DFT results

DFT-r2SCAN gives triclinic GeRb4Si2Te6 (space group P1) a density of 3.98 g/cm³, an energy above competing phases of 39 meV/atom and a cohesive energy of 3.01 eV/atom.